Relaxed structures from a DFT study of an adlayer of cod on Al/Cu-terminated η2-CuAl(001) (axes b < c < a)

They can include metastable forms and reference structures, such as a clean host or a free molecule. Learned potentials proposed many of the starting structures, and made any amorphous part.

A slab (Al72C56Cu66H84), relaxed in rev-vdW-DF2 with the first 96 atoms held:
278
Lattice="12.7364 0 0 -3.9308 11.6078 0 0 0 32.5" pbc="T T F"
Al 2.988 1.012 6
Al 9.356 1.012 6
Cu 0.957 2.48 6.026
Cu 7.325 2.48 6.026
Al 1.677 4.881 6
Al 8.045 4.881 6
Cu -0.354 6.35 6.026
Cu 6.015 6.35 6.026
Al 0.367 8.75 6
Al 6.735 8.75 6
Cu -1.664 10.219 6.026
Cu 4.704 10.219 6.026
Al 0.236 0.08 6.053
Al 6.604 0.08 6.053
Al -1.074 3.949 6.053
Al 5.294 3.949 6.053
Al -2.385 7.819 6.053
Al 3.984 7.819 6.053
Cu 3.058 3.192 7.314
Cu 9.426 3.192 7.314
Cu 1.748 7.061 7.314
Cu 8.116 7.061 7.314
Cu 0.438 10.931 7.314
Cu 6.806 10.931 7.314
Cu 5.284 1.789 7.399
Cu 11.652 1.789 7.399
Cu 3.973 5.659 7.399
Cu 10.341 5.659 7.399
Cu 2.663 9.528 7.399
Cu 9.031 9.528 7.399
Al 0.909 2.464 8.638
Al 7.277 2.464 8.638
Al -0.401 6.334 8.638
Al 5.967 6.334 8.638
Al -1.711 10.203 8.638
Al 4.657 10.203 8.638
Al 3.487 1.181 8.86
Al 9.855 1.181 8.86
Al 2.177 5.05 8.86
Al 8.545 5.05 8.86
Al 0.866 8.919 8.86
Al 7.235 8.919 8.86
Al 4.754 3.767 9.083
Al 11.123 3.767 9.083
Al 3.444 7.636 9.083
Al 9.812 7.636 9.083
Al 2.134 11.505 9.083
Al 8.502 11.505 9.083
Cu 1.69 0.572 10.321
Cu 8.059 0.572 10.321
Cu 0.38 4.442 10.321
Cu 6.748 4.442 10.321
Cu -0.93 8.311 10.321
Cu 5.438 8.311 10.321
Cu 2.605 3.039 10.406
Cu 8.974 3.039 10.406
Cu 1.295 6.908 10.406
Cu 7.663 6.908 10.406
Cu -0.015 10.777 10.406
Cu 6.353 10.777 10.406
Al 3.986 1.35 11.72
Al 10.354 1.35 11.72
Al 0.37 2.282 11.668
Al 6.738 2.282 11.668
Cu 4.707 3.75 11.694
Cu 11.075 3.75 11.694
Al 2.676 5.219 11.72
Al 9.044 5.219 11.72
Al -0.941 6.151 11.668
Al 5.427 6.151 11.668
Cu 3.397 7.62 11.694
Cu 9.765 7.62 11.694
Al 1.366 9.088 11.72
Al 7.734 9.088 11.72
Al -2.251 10.02 11.668
Al 4.117 10.02 11.668
Cu 2.086 11.489 11.694
Cu 8.455 11.489 11.694
Cu 1.75 0.593 12.982
Cu 8.119 0.593 12.982
Cu 0.44 4.462 12.982
Cu 6.808 4.462 12.982
Cu -0.87 8.331 12.982
Cu 5.498 8.331 12.982
Cu 2.666 3.059 13.067
Cu 9.034 3.059 13.067
Cu 1.355 6.928 13.067
Cu 7.723 6.928 13.067
Cu 0.045 10.798 13.067
Cu 6.413 10.798 13.067
Al 4.659 3.734 14.305
Al 11.028 3.734 14.305
Al 3.349 7.604 14.305
Al 9.717 7.604 14.305
Al 2.039 11.473 14.305
Al 8.407 11.473 14.305
Al 7.202 2.416 14.501
Al -1.802 10.203 14.531
Al 4.6 10.166 14.509
Al 0.913 2.467 14.632
Al -0.394 6.339 14.599
Al 3.448 1.133 14.733
Al 9.793 1.176 14.747
Al 2.16 5.035 14.728
Al 8.558 5.022 14.683
Al 5.985 6.363 14.654
Al 0.812 8.919 14.802
Al 7.193 8.949 14.759
Cu 11.786 1.826 16.009
Cu 5.41 1.915 16.038
Cu 6.357 4.291 15.995
Cu 4.126 5.707 16.049
Cu 10.527 5.721 16.023
Cu 2.842 9.563 15.983
Cu 7.625 0.403 16.145
Cu -0.036 4.347 16.056
Cu -1.304 8.175 16.08
Cu 9.221 9.498 16.117
Cu 1.185 0.449 16.163
Cu 4.972 8.095 16.195
Al 1.295 11.31 17.026
Cu 8.433 5.059 17.121
Cu 9.788 1.058 17.25
Cu 3.242 1.285 17.2
Al 7.888 2.671 17.165
Cu 2.012 5.145 17.215
Cu 7.178 8.566 17.227
Al 5.242 10.284 17.205
Al -1.314 10.394 17.263
Cu 0.779 8.974 17.374
Al 7.902 11.163 17.388
Al 4.136 3.628 17.546
Al 10.638 3.59 17.508
Al 1.113 2.702 17.592
Al -0.098 6.474 17.649
Al 6.2 6.231 17.697
Al 9.391 7.37 17.667
Al 2.841 7.486 17.665
H 2.419 11.443 18.697
H 6.149 3.285 19.054
H 3.908 9.268 19.148
C 1.752 9.415 19.245
C 0.002 2.667 19.342
C 5.221 3.872 19.259
H 9.985 5.755 19.334
H -0.794 8.094 19.343
H -0.176 1.581 19.372
C 11.395 3.378 19.392
C -0.978 7.001 19.435
C 3.034 8.618 19.384
C 5.607 5.334 19.458
C 10.238 6.834 19.453
C 1.832 10.918 19.506
H 0.813 11.351 19.528
H 9.929 1.794 19.712
H -1.186 4.406 19.748
H 4.684 5.874 19.735
H 8.798 9.285 19.675
H 0.959 8.974 19.866
C 8.394 10.24 20.02
H 4.245 2.162 20.122
H 2.001 2.529 20.085
H 7.503 6.183 20.119
C 10.296 2.705 20.24
H 1.328 4.147 20.191
H 6.384 9.442 20.212
H 9.418 3.379 20.288
H 0.886 6.403 20.317
H -1.547 10.22 20.338
C 1.082 3.08 20.355
C 4.491 3.2 20.425
C -3.485 11.204 20.426
C 6.7 5.554 20.533
H 3.529 3.713 20.575
H 4.153 7.285 20.623
H 6.518 11.164 20.647
H 7.198 4.595 20.75
C -0.159 6.527 20.662
H 8.57 7.517 20.7
C 3.282 7.942 20.732
C 7.041 10.194 20.685
H 3.65 11.143 20.667
H 2.438 0.326 20.846
H -0.012 0.502 20.813
H 6.451 0.896 20.792
C 9.636 7.266 20.791
C 2.582 11.403 20.772
C -2.085 11.005 20.897
H -0.452 5.521 20.986
H 2.446 7.271 20.978
H -2.606 8.197 21.1
H 10.345 5.338 21.474
H 11.385 1.421 21.599
H 5.882 7.249 21.587
H -0.127 8.507 21.6
C 10.673 2.254 21.675
H 6.287 3.085 21.684
H 4.396 9.542 21.655
C 5.195 3.149 21.813
C 6.241 6.233 21.831
C 0.904 2.847 21.878
C 9.806 6.196 21.9
C -0.078 7.443 21.91
C 3.585 8.853 21.951
C 2.004 10.799 22.01
H 0.745 1.772 22.05
H 9.764 1.843 22.151
H 8.83 5.788 22.195
H 7.925 8.868 22.157
C 7.315 9.786 22.174
H 4.894 2.212 22.312
H 1.878 3.083 22.345
H 0.945 7.344 22.312
H -2.38 9.442 22.392
C -2.261 10.535 22.394
C 11.258 3.324 22.54
H 7.121 6.422 22.476
C 2.438 9.637 22.515
H 1.151 11.311 22.47
C -0.171 3.614 22.594
H 6.355 9.516 22.639
C 4.795 4.291 22.707
C 5.204 5.568 22.686
H 3.996 8.218 22.751
H -1.328 10.746 22.942
C 7.991 10.833 23.029
H 10.562 3.91 23.143
C -2.207 6.689 23.117
C -0.987 7.239 23.092
C -3.439 11.144 23.135
H 7.457 1.312 23.153
H 0.148 4.451 23.224
H 4.014 4.048 23.439
H 4.74 6.238 23.42
H 1.94 9.224 23.399
H 7.307 11.436 23.641
H 0.738 0.345 23.831
H 7.525 3.836 23.862
H -0.578 7.609 24.04
H 10.018 6.615 24.084
C 7.665 1.195 24.228
H 8.071 0.182 24.373
H 7.34 8.033 24.408
H 5.811 2.249 24.586
C 8.252 3.554 24.637
C 8.575 2.262 24.772
H 5.429 9.68 24.787
H 5.678 0.506 24.906
C 6.333 1.386 25.03
C 5.352 8.632 25.114
C 6.652 7.916 25.26
H 6.495 6.841 25.44
H 8.38 5.545 25.539
H 9.248 1.971 25.586
H 6.143 4.394 25.812
C 8.314 4.479 25.807
C 4.285 8.275 25.841
H 3.094 10.105 25.905
H 4.235 7.252 26.23
H 7.384 9.662 26.323
C 6.579 1.649 26.503
C 6.951 4.211 26.543
H 9.154 4.235 26.477
C 7.295 8.581 26.529
H 8.323 8.202 26.648
C 3.489 9.323 26.573
H 5.155 10.643 26.985
H 6.583 0.757 27.139
C 6.836 2.818 27.121
H 2.638 8.886 27.117
H 6.823 4.951 27.351
C 4.519 9.957 27.567
C 6.521 8.339 27.806
H 7.026 2.756 28.199
C 5.379 8.905 28.24
H 4.002 10.563 28.329
H 6.944 7.562 28.452
H 4.988 8.532 29.194

A slab (Al72C56Cu66H84), relaxed in rev-vdW-DF2 with the first 96 atoms held:
278
Lattice="12.7364 0 0 -3.9308 11.6078 0 0 0 32.5" pbc="T T F"
Al 2.988 1.012 6
Al 9.356 1.012 6
Cu 0.957 2.48 6.026
Cu 7.325 2.48 6.026
Al 1.677 4.881 6
Al 8.045 4.881 6
Cu -0.354 6.35 6.026
Cu 6.015 6.35 6.026
Al 0.367 8.75 6
Al 6.735 8.75 6
Cu -1.664 10.219 6.026
Cu 4.704 10.219 6.026
Al 0.236 0.08 6.053
Al 6.604 0.08 6.053
Al -1.074 3.949 6.053
Al 5.294 3.949 6.053
Al -2.385 7.819 6.053
Al 3.984 7.819 6.053
Cu 3.058 3.192 7.314
Cu 9.426 3.192 7.314
Cu 1.748 7.061 7.314
Cu 8.116 7.061 7.314
Cu 0.438 10.931 7.314
Cu 6.806 10.931 7.314
Cu 5.284 1.789 7.399
Cu 11.652 1.789 7.399
Cu 3.973 5.659 7.399
Cu 10.341 5.659 7.399
Cu 2.663 9.528 7.399
Cu 9.031 9.528 7.399
Al 0.909 2.464 8.638
Al 7.277 2.464 8.638
Al -0.401 6.334 8.638
Al 5.967 6.334 8.638
Al -1.711 10.203 8.638
Al 4.657 10.203 8.638
Al 3.487 1.181 8.86
Al 9.855 1.181 8.86
Al 2.177 5.05 8.86
Al 8.545 5.05 8.86
Al 0.866 8.919 8.86
Al 7.235 8.919 8.86
Al 4.754 3.767 9.083
Al 11.123 3.767 9.083
Al 3.444 7.636 9.083
Al 9.812 7.636 9.083
Al 2.134 11.505 9.083
Al 8.502 11.505 9.083
Cu 1.69 0.572 10.321
Cu 8.059 0.572 10.321
Cu 0.38 4.442 10.321
Cu 6.748 4.442 10.321
Cu -0.93 8.311 10.321
Cu 5.438 8.311 10.321
Cu 2.605 3.039 10.406
Cu 8.974 3.039 10.406
Cu 1.295 6.908 10.406
Cu 7.663 6.908 10.406
Cu -0.015 10.777 10.406
Cu 6.353 10.777 10.406
Al 3.986 1.35 11.72
Al 10.354 1.35 11.72
Al 0.37 2.282 11.668
Al 6.738 2.282 11.668
Cu 4.707 3.75 11.694
Cu 11.075 3.75 11.694
Al 2.676 5.219 11.72
Al 9.044 5.219 11.72
Al -0.941 6.151 11.668
Al 5.427 6.151 11.668
Cu 3.397 7.62 11.694
Cu 9.765 7.62 11.694
Al 1.366 9.088 11.72
Al 7.734 9.088 11.72
Al -2.251 10.02 11.668
Al 4.117 10.02 11.668
Cu 2.086 11.489 11.694
Cu 8.455 11.489 11.694
Cu 1.75 0.593 12.982
Cu 8.119 0.593 12.982
Cu 0.44 4.462 12.982
Cu 6.808 4.462 12.982
Cu -0.87 8.331 12.982
Cu 5.498 8.331 12.982
Cu 2.666 3.059 13.067
Cu 9.034 3.059 13.067
Cu 1.355 6.928 13.067
Cu 7.723 6.928 13.067
Cu 0.045 10.798 13.067
Cu 6.413 10.798 13.067
Al 4.659 3.734 14.305
Al 11.028 3.734 14.305
Al 3.349 7.604 14.305
Al 9.717 7.604 14.305
Al 2.039 11.473 14.305
Al 8.407 11.473 14.305
Al 7.192 2.42 14.491
Al 4.599 10.158 14.51
Al 0.923 2.473 14.63
Al -0.401 6.343 14.615
Al 5.975 6.359 14.644
Al -1.767 10.198 14.586
Al 3.453 1.149 14.718
Al 9.79 1.181 14.726
Al 2.155 5.039 14.728
Al 8.561 5.025 14.688
Al 0.809 8.904 14.82
Al 7.202 8.946 14.782
Cu 5.406 1.916 16.039
Cu 11.773 1.851 15.97
Cu 6.358 4.297 15.987
Cu 4.119 5.706 16.047
Cu 2.838 9.554 15.991
Cu 1.2 0.437 16.135
Cu 7.609 0.399 16.107
Cu -0.038 4.332 16.067
Cu 10.527 5.734 16.055
Cu -1.288 8.183 16.149
Cu 4.972 8.083 16.197
Cu 9.261 9.445 16.183
Al 1.235 11.315 17.029
Cu 8.444 5.017 17.127
Al 7.78 11.177 17.06
Cu 9.743 1.066 17.21
Cu 3.231 1.292 17.19
Al 7.854 2.662 17.151
Cu 2.023 5.09 17.221
Al 5.201 10.272 17.209
Cu 7.181 8.575 17.258
Cu 0.79 9.005 17.424
Al 4.141 3.627 17.546
Al 10.641 3.574 17.515
Al -1.421 10.419 17.487
Al 1.093 2.654 17.601
Al 6.23 6.239 17.672
Al -0.072 6.404 17.663
Al 2.825 7.45 17.697
Al 9.364 7.284 17.794
H 2.677 11.481 18.484
H 6.124 3.287 19.08
H -0.887 8.084 19.055
H 4.07 9.143 19.089
C 1.943 9.542 19.222
C 0 2.516 19.344
C 5.21 3.903 19.259
H -0.131 1.419 19.408
H 9.911 1.554 19.445
C 11.362 3.187 19.392
C 5.639 5.356 19.43
H 10.119 5.626 19.392
C -0.946 7.026 19.41
C 3.134 8.616 19.387
C 2.16 11.047 19.383
H 1.182 11.556 19.492
C 10.301 6.707 19.571
H 4.742 5.93 19.723
H 7.952 9.389 19.674
H -1.261 4.17 19.876
H 1.121 9.207 19.866
H 8.074 11.15 19.918
H 7.59 6.131 20.02
C 10.266 2.378 20.113
H 1.999 2.581 20.119
H -2.323 9.122 20.134
C -2.765 10.115 20.059
H 4.183 2.246 20.161
H 1.038 7.078 20.165
C 8.489 10.177 20.234
H 1.513 0.56 20.336
H 9.375 3.018 20.27
H 1.135 4.087 20.288
H 4.116 11.205 20.305
H 7.05 1.057 20.435
C 1.013 2.994 20.393
C 4.453 3.285 20.437
C -1.986 11.169 20.388
C 6.765 5.557 20.472
C 3.092 11.562 20.515
H 3.502 3.827 20.568
C 0.034 7.065 20.615
H 7.221 4.584 20.718
H 4.004 7.16 20.732
C 3.357 8.045 20.796
H 8.676 7.308 20.908
H -0.033 10.311 20.882
C 9.73 7.008 20.97
H -0.063 8.043 21.127
H 11.492 1.004 21.222
H 2.41 7.684 21.223
H -0.421 5.067 21.329
H 4.828 9.55 21.331
C -0.797 10.989 21.289
C 10.671 1.703 21.441
H -2.483 7.872 21.394
H 3.62 0.348 21.492
H 10.299 4.97 21.522
H 6.012 7.315 21.458
H 6.244 3.12 21.683
C 0.043 5.983 21.715
C 6.351 6.302 21.745
H 9.817 1.097 21.797
C 5.159 3.251 21.821
C 3.995 9.012 21.824
C 8.203 9.966 21.765
H 0.854 1.512 21.932
C 0.834 2.61 21.886
H 1.092 5.724 21.942
H 7.109 10.019 21.895
C 2.643 11.13 21.873
C 9.877 5.859 22.017
H 8.487 8.933 22.011
H 5.851 0.163 22.389
H 4.813 2.351 22.358
H 1.747 2.948 22.41
H 8.894 5.549 22.4
H 7.243 6.495 22.369
H -1.562 9.296 22.408
C 3.029 9.98 22.439
C 11.11 2.659 22.502
C 5.308 5.694 22.635
H 4.445 8.418 22.632
C -1.35 10.358 22.606
C -0.363 3.078 22.667
C 4.834 4.441 22.686
C 8.855 10.909 22.753
C -0.644 6.377 22.992
C -2.593 11.052 23.119
H 7.769 2.515 23.249
H 10.339 3.076 23.158
C -1.971 6.28 23.151
H 8.156 11.587 23.259
H 4.054 4.255 23.435
H 4.893 6.398 23.367
H 2.607 9.698 23.411
H -0.564 10.38 23.379
H -0.178 3.806 23.461
H -0.023 6.754 23.812
H 1.528 0.219 23.872
H 8.106 7.955 24.048
H 8.328 1.07 24.117
H 10.302 6.576 24.098
H 6.385 9.825 24.166
C 7.908 2.078 24.253
H 5.902 1.209 24.572
H 7.753 4.708 24.654
C 6.23 8.878 24.704
H 6.008 2.973 24.763
C 7.461 8.069 24.934
C 6.523 2.023 24.983
C 8.759 2.937 25.149
H 7.215 7.067 25.32
H 4.192 10.716 25.268
C 8.427 4.214 25.372
C 5.184 8.79 25.535
H 8.43 9.89 25.603
H 9.376 2.416 25.889
C 8.241 8.888 26.024
H 5.058 7.877 26.127
C 4.545 10.045 26.068
H 6.361 11.222 26.128
H 9.23 8.424 26.177
C 6.661 1.855 26.484
H 6.223 4.688 26.583
H 3.689 9.825 26.725
H 6.635 0.818 26.838
C 8.388 4.758 26.761
H 8.459 5.855 26.827
C 5.693 10.748 26.866
C 6.981 4.298 27.285
C 6.848 2.797 27.428
H 9.18 4.321 27.39
C 7.524 8.989 27.353
H 5.288 11.553 27.502
C 6.479 9.761 27.708
H 7.9 8.31 28.127
H 6.784 4.774 28.259
H 6.959 2.429 28.454
H 6.11 9.632 28.732

A slab (Al72C56Cu66H84), relaxed in rev-vdW-DF2 with the first 96 atoms held:
278
Lattice="12.7364 0 0 -3.9308 11.6078 0 0 0 32.5" pbc="T T F"
Al 2.988 1.012 6
Al 9.356 1.012 6
Cu 0.957 2.48 6.026
Cu 7.325 2.48 6.026
Al 1.677 4.881 6
Al 8.045 4.881 6
Cu -0.354 6.35 6.026
Cu 6.015 6.35 6.026
Al 0.367 8.75 6
Al 6.735 8.75 6
Cu -1.664 10.219 6.026
Cu 4.704 10.219 6.026
Al 0.236 0.08 6.053
Al 6.604 0.08 6.053
Al -1.074 3.949 6.053
Al 5.294 3.949 6.053
Al -2.385 7.819 6.053
Al 3.984 7.819 6.053
Cu 3.058 3.192 7.314
Cu 9.426 3.192 7.314
Cu 1.748 7.061 7.314
Cu 8.116 7.061 7.314
Cu 0.438 10.931 7.314
Cu 6.806 10.931 7.314
Cu 5.284 1.789 7.399
Cu 11.652 1.789 7.399
Cu 3.973 5.659 7.399
Cu 10.341 5.659 7.399
Cu 2.663 9.528 7.399
Cu 9.031 9.528 7.399
Al 0.909 2.464 8.638
Al 7.277 2.464 8.638
Al -0.401 6.334 8.638
Al 5.967 6.334 8.638
Al -1.711 10.203 8.638
Al 4.657 10.203 8.638
Al 3.487 1.181 8.86
Al 9.855 1.181 8.86
Al 2.177 5.05 8.86
Al 8.545 5.05 8.86
Al 0.866 8.919 8.86
Al 7.235 8.919 8.86
Al 4.754 3.767 9.083
Al 11.123 3.767 9.083
Al 3.444 7.636 9.083
Al 9.812 7.636 9.083
Al 2.134 11.505 9.083
Al 8.502 11.505 9.083
Cu 1.69 0.572 10.321
Cu 8.059 0.572 10.321
Cu 0.38 4.442 10.321
Cu 6.748 4.442 10.321
Cu -0.93 8.311 10.321
Cu 5.438 8.311 10.321
Cu 2.605 3.039 10.406
Cu 8.974 3.039 10.406
Cu 1.295 6.908 10.406
Cu 7.663 6.908 10.406
Cu -0.015 10.777 10.406
Cu 6.353 10.777 10.406
Al 3.986 1.35 11.72
Al 10.354 1.35 11.72
Al 0.37 2.282 11.668
Al 6.738 2.282 11.668
Cu 4.707 3.75 11.694
Cu 11.075 3.75 11.694
Al 2.676 5.219 11.72
Al 9.044 5.219 11.72
Al -0.941 6.151 11.668
Al 5.427 6.151 11.668
Cu 3.397 7.62 11.694
Cu 9.765 7.62 11.694
Al 1.366 9.088 11.72
Al 7.734 9.088 11.72
Al -2.251 10.02 11.668
Al 4.117 10.02 11.668
Cu 2.086 11.489 11.694
Cu 8.455 11.489 11.694
Cu 1.75 0.593 12.982
Cu 8.119 0.593 12.982
Cu 0.44 4.462 12.982
Cu 6.808 4.462 12.982
Cu -0.87 8.331 12.982
Cu 5.498 8.331 12.982
Cu 2.666 3.059 13.067
Cu 9.034 3.059 13.067
Cu 1.355 6.928 13.067
Cu 7.723 6.928 13.067
Cu 0.045 10.798 13.067
Cu 6.413 10.798 13.067
Al 4.659 3.734 14.305
Al 11.028 3.734 14.305
Al 3.349 7.604 14.305
Al 9.717 7.604 14.305
Al 2.039 11.473 14.305
Al 8.407 11.473 14.305
Al 7.194 2.395 14.493
Al 0.892 2.479 14.58
Al -0.379 6.367 14.618
Al 5.955 6.401 14.631
Al -1.755 10.194 14.576
Al 4.635 10.173 14.604
Al 9.8 1.195 14.688
Al 2.161 5.033 14.689
Al 8.555 5.042 14.664
Al 7.206 8.913 14.736
Al 0.842 8.908 14.797
Al 3.404 1.174 14.897
Cu 6.38 4.32 15.913
Cu 11.797 1.846 15.967
Cu -0.058 4.343 16.021
Cu 4.114 5.728 16.008
Cu 10.53 5.697 15.999
Cu 1.245 0.446 16.085
Cu 5.428 1.873 16.067
Cu -1.334 8.161 16.114
Cu 2.866 9.531 16.111
Cu 9.216 9.504 16.075
Cu 7.589 0.367 16.202
Cu 4.974 8.14 16.255
Al 1.227 11.209 17.035
Cu 9.755 1.139 17.131
Al 7.82 2.648 17.149
Cu 8.489 4.961 17.094
Cu 1.954 5.102 17.13
Al 7.713 11.192 17.062
Cu 7.143 8.727 17.229
Cu 0.806 8.726 17.329
Al 1.159 2.66 17.47
Al 10.645 3.551 17.515
Al 4.162 3.65 17.453
Al 9.281 7.303 17.546
Al -1.43 10.289 17.502
Cu 3.296 1.178 17.584
Al 6.375 6.327 17.593
Al 2.888 7.327 17.636
Al 5.088 10.319 17.573
Al -0.363 6.431 17.778
H 6.362 3.517 18.678
C 5.418 4.002 19.048
H 0.074 0.283 19.087
H 8.642 10.146 19.152
C 0.218 2.926 19.284
C -1.155 3.584 19.331
C 5.74 5.447 19.339
C 1.558 8.316 19.333
H 8.284 1.421 19.413
C -2.043 10.813 19.363
H -1.013 4.657 19.506
H 4.815 6.028 19.475
C 9.903 6.901 19.471
H 0.789 7.582 19.549
H -1.104 8.079 19.471
H 1.574 10.495 19.476
C 2.609 0.509 19.582
H 2.309 3.43 19.597
C -1.326 7.004 19.615
C 2.865 7.627 19.623
C -3.528 10.974 19.618
H 1.873 1.311 19.657
H 0.116 1.904 19.67
H 4.753 2.119 19.653
H 9.54 5.874 19.676
H 3.469 10.132 19.749
C 4.267 10.861 19.675
H 1.195 4.739 19.831
H 8.224 8.219 19.789
H 3.686 8.336 19.767
C 5.552 10.394 19.912
H 6.344 11.149 19.856
H 6.757 0.797 20.043
H 10.133 2.136 20.012
C 1.324 3.669 20.049
H -1.643 10.02 20.011
C 7.848 0.657 20.084
C 4.924 3.088 20.148
C 1.224 9.613 20.051
H 0.134 9.718 20.087
H 7.224 6.622 20.331
C 9.155 7.933 20.323
H -2.96 8.828 20.316
C 10.643 3.028 20.419
H 3.944 3.434 20.502
H 7.47 4.915 20.548
C 6.684 5.691 20.532
H 4.542 0.301 20.591
H 9.841 3.762 20.633
H 3.544 5.795 20.612
H 6.806 8.806 20.613
H 1.833 6.092 20.707
H 5.088 8.461 20.742
C 3.504 0.571 20.818
C 2.802 6.593 20.757
C 5.835 9.255 20.833
H -0.266 5.553 20.861
C -0.674 6.568 20.952
H 7.694 11.496 21.012
H 6.851 3.115 21.143
H 0.189 7.216 21.127
C 8.689 11.037 21.08
H 3.534 1.601 21.18
H 9.526 0.76 21.397
H 12.095 1.836 21.417
C 5.817 2.841 21.389
H 2.897 9.517 21.39
H 8.494 10.001 21.385
C 8.442 0.885 21.505
C 1.828 9.737 21.465
H 5.825 1.765 21.613
C 1.525 3.416 21.561
H 1.604 2.325 21.687
C 11.329 2.557 21.721
H -0.999 10.265 21.743
H 8.282 1.93 21.808
H 2.51 3.826 21.84
C 8.783 7.637 21.802
H 1.766 10.794 21.759
C 6.087 5.916 21.942
H 5.388 6.763 21.865
H 8.782 6.546 21.953
H 7.759 7.973 21.99
C -0.885 11.324 22.022
H 10.483 5.815 22.238
C 2.978 7.088 22.223
C 0.532 0.082 22.273
H 10.593 2.01 22.331
C -1.402 6.513 22.314
H 3.816 7.804 22.268
C 5.855 9.775 22.318
H 6.676 10.499 22.417
C 0.515 3.934 22.538
C -0.767 3.56 22.612
C 5.344 3.56 22.611
H 6.899 6.31 22.575
C 1.273 8.894 22.56
C 4.044 11.56 22.58
C 1.798 0.185 22.694
C 5.434 4.877 22.798
H 3.291 6.214 22.812
C 9.688 8.279 22.798
H -0.07 11.362 22.762
C 1.791 7.708 22.896
H 6.143 8.912 22.942
C 4.604 10.384 22.902
H 12.523 0.482 22.97
H -0.683 6.023 22.98
C -1.833 7.766 22.996
H 7.077 0.251 23.133
H 0.414 9.274 23.109
H 0.884 4.674 23.259
H 9.356 9.168 23.339
H 4.844 2.96 23.38
H 11.327 3.99 23.383
H 1.937 0.684 23.66
H 5.033 5.284 23.735
H 1.325 7.142 23.71
H -1.164 8.212 23.736
H 4.116 9.801 23.691
H 8.051 2.468 23.935
H 7.973 4.855 24.275
H 10.353 0.69 24.593
C 8.67 4.248 24.871
C 8.14 2.842 24.973
H 9.739 5.987 24.967
C 10.24 1.48 25.344
H -0.442 1.939 25.328
H 7.091 2.921 25.316
C 9.744 4.939 25.295
H -0.887 4.897 25.435
H 8.239 0.856 25.764
C 8.848 1.773 25.815
C 11.312 2.166 25.755
C 10.99 4.662 26.095
C 11.235 3.292 26.743
H 8.851 2.091 26.87
H -1.697 5.432 26.888
H -0.556 3.356 27.305
H 10.443 3.102 27.484
